benitoite (BaTiSi₃O₉) by r2SCAN0 => calculated least direct gap 6.28 eV